Simulation summary

Cs9Ni8O17 in #1
functional: r2SCAN meta-GGA
remark: the magnetic order is undecided
total magnetic moment per atom: 0.2 μB per atom

NaFe(TeO3)2 in #14
functional: r2SCAN meta-GGA
total magnetic moment per atom: 0.0 μB per atom